1. La2RhCu3Sn4 (P-4m2): r2SCAN meta-GGA unscreened Drude plasma energy 4.13 eV, unscreened plasma energy (minimum over polarisation directions) 3.25 eV, lowest plasmon energy 12.98 eV, −ε′/ε″ (633 nm) 0.26, α_s (opaque sample) 41 %, daylight transmittance of a 10 nm film 31 %
2. FeSe5U2 (#15): HSE06 hybrid DFT calculated minimum direct band gap 1.23 eV
3. InIr6Ti5 (#65), 193Ir Mössbauer spectroscopy: r2SCAN meta-GGA average Mössbauer isomer shift (IS) referenced to iridium metal 0.91 mm/s
4. Sb4Se7Sn (#164): HSE06 hybrid DFT calculated VBM–CBM gap 0.31 eV
5. Al6GaZn5 (#12): r2SCAN meta-GGA ΔE_f 0.04 eV atom⁻¹
6. Al2As2Ga2O9 (#55): r2SCAN shifted to the HSE06 gap long-wavelength refractive index 1.86, electronic part of the relative permittivity (ε_el) 3.45, refractive index n (λ = 589 nm) 1.89, static electronic birefringence 0.013, birefringence at 589 nm 0.017, Abbe no. 39
7. SbTi2 (#62): r2SCAN meta-GGA interband contribution to ε_2 at 3 eV 11, interband contribution to ε_2 at 5 eV 9.4
8. Na5CeS4 (Immm): r2SCAN+rVV10 Ce local moment 1.00 μ_B